DFT results

formula	system	theory	remark	result
F-terminated wurtzite ZnO(10-10) with 11.9 F/nm²	ligand transfer F* + Al(NMe2)3 → NMe2* + AlF(NMe2)2, which hands NMe2 to a top Zn atom (originally bonded to 4 F and 1 O), periodic surface cell, 1.34 nm² in area	rev-vdW-DF2//r2SCAN+rVV10	r2SCAN+rVV10 missed its lab check on barriers; a lower path may exist; its electronic state is in doubt; the surface is metastable, as it has a lower form	ΔE‡ relative to the adsorbed state 0.86 eV; apparent activation barrier relative to the separated reactants -1.50 eV; reverse barrier from the adsorbed products 0.99 eV
a shorted capacitor of wurtzite Al0.67Sc0.33N (0001) between Ni(111) electrodes	8 cation planes thick, ordered alloy with zigzag chains of the rarer cation, fcc Ni strained to fit the film, abrupt single-domain model	LDA on r2SCAN+rVV10 geometries	the same calculation in r2SCAN+rVV10 missed its lab check; includes any change in the interface's bonding	ferroelectric modulation of the electron barrier height (polarisation away from minus towards the electrode) -0.09 eV